Simulation summary

[WC] ZrPtAl (P-62m, #189) (remark: doubtful: it relaxed to a cell whose proportions differ from the given one's by over 8%): volume = 18 Å³ per atom
[rSCAN] scheelite-type yttrium vanadate (remark: doubtful: it includes the strain energy of another functional's geometry): energy relative to the I41/amd structure = 20.34 meV/atom
[r2SCAN] Li2TiF6 (P-31m) (remark: doubtful): hole mass (harmonic mean over directions) = 2.187 m_e
[r2SCAN] FrK2I2Br (Cm, #8): calculated band gap = 4.2 eV
[revTPSS] ScAl4As5 (I-4, #82) (remark: doubtful): hole mass (harmonic mean over directions) = 0.541 m_e
[r2SCAN] chromium tetraboride (CrB4) (Immm, #71), under uniaxial strain of +1.6% in the [100] direction: lowest optical phonon at the zone centre (negative if imaginary) = 382.1 cm⁻¹
[G0W0+BSE] fluorite-type strontium dichloride (Fm-3m, #225), under uniaxial strain of -2.4% in the [110] direction: binding energy of the lowest direct exciton = 0.760 eV, refractive index at 589 nm with excitons = 1.779; vs lab value: unstrained SrCl2 (Fm-3m): refractive index 1.6
[HISS] Ti3ReNi2 (P4/mmm, #123) (remark: without LO-TO splitting): highest zone-center phonon = 368 cm⁻¹
[PBEsol] TiSiS4 (I4_1/amd, #141): bulk modulus = 93 GPa
[MACE-MPA-0 (machine-learned potential)] MgTa2Ti (P4/mmm, #123) (remark: without LO-TO splitting): highest zone-center phonon = 218 cm⁻¹
[r²SCAN-L] Pt2Pd3 (I4/mmm, #139), (110) biaxial strain, ε∥ = +1.5%, ε⊥ = 0: density of states within about 0.2 eV of the Fermi level = 2.093 states/eV per atom, energy relative to the unstrained cell = 7.897 meV/atom, mean in-plane stress, positive in tension = 5.543 GPa
[HSE06+BSE] H4NF (P-43m): binding energy of the lowest direct exciton = 1.107 eV, energy of the lowest bright exciton = 7.488 eV, refractive index at 589 nm with excitons = 1.613; vs lab value: H4NF (solid, P63mc): refractive index 1.315 (at 589 nm)
[SevenNet-0+D3(BJ) (machine-learned potential)] YSc3In2N6 (P2/m, #10): lowest optical phonon at the zone centre (negative if imaginary) = 117.7 cm⁻¹
[PET-OMat-S (machine-learned potential)] CoPtBr6 (R-3, #148): formation energy = -0.4 eV per atom
[r2SCAN] CaAu5 (F-43m, #216): formation energy = -0.4 eV per atom
[PET-OMat-S (machine-learned potential)] Hf3Zn (P4/mmm, #123): volume = 20 Å³ per atom
[r²SCAN+rVV10] tin dibromide (SnBr2) (C2/m, #12), under uniaxial strain of -1.5% in the [100] direction (remark: without LO-TO splitting): highest zone-center phonon = 166 cm⁻¹
[LDA] CaMgBiH (P4/nmm, #129) (remark: without LO-TO splitting): highest zone-center phonon = 776 cm⁻¹
[r2SCAN] ScTiAuGa (P4mm, #99): volume = 17 Å³ per atom
[r²SCAN+rVV10] CaOsO4 (I4_1/a, #88): calculated smallest direct gap = 0.808 eV
[HSE06] potassium metatantalate (KTaO3) (Cmmm, #65): calculated band gap = 3.2 eV; vs lab value: KTaO3 (Pm-3m): band gap 3.6 eV (n-type)
[HSE06] ScNbGa (P4/nmm): lowest optical phonon at the zone centre (negative if imaginary) = 114.2 cm⁻¹
[PBEsol] BeZn2S2Se (I-4m2, #119): elastic constant C13 = 63.12 GPa, elastic constant C33 = 115.4 GPa, elastic constant C44 = 48.85 GPa, Poisson's ratio (Hill average) = 0.294, longitudinal speed of sound in a polycrystal = 5.534 km/s, transverse speed of sound in a polycrystal = 2.991 km/s
[r2SCAN] ordered BeCdS1.5Se0.5 (P3m1, #156): hole mass (harmonic mean over directions) = 0.518 m_e
[PBEsol] Co4Ni (I4/m, #87): bulk modulus = 240 GPa
[PBEsol] LaTi2PdRh (I4mm, #107) (remark: without LO-TO splitting): highest zone-center phonon = 270 cm⁻¹
[PBEsol] W3Hg (Pm-3n), on the lattice of Ta3Hg: density of states within about 0.2 eV of the Fermi level = 0.422 states/eV per atom
[WC] Cu4Si (I4/m, #87), uniaxial [001] strain of +2.25%, laterally clamped: density of states within about 0.2 eV of the Fermi level = 0.270 states/eV per atom
[TASK] HfPtS4 (P-3m1, #164), +2% biaxial strain parallel to (0001): calculated smallest direct gap = 1.877 eV
[LDA] AlBN2 (P3m1), +1% biaxial strain in the (0001) plane, other dimensions held: energy relative to the unstrained cell = 3.073 meV/atom, mean in-plane stress, positive in tension = 6.028 GPa
[PBEsol] W2ZnS4 (Fd-3m, #227): density of states within about 0.4 eV of the Fermi level = 0.633 states/eV per atom, shear modulus (Hill average) = 28.22 GPa, Young's modulus (Hill average) = 78.99 GPa, elastic constant C11 = 167.9 GPa, elastic constant C12 = 112.6 GPa, elastic constant C44 = 28.63 GPa
[LDA+U] BNbO4 (I-4, #82) (remark: doubtful): electron effective mass = 2.41 electron masses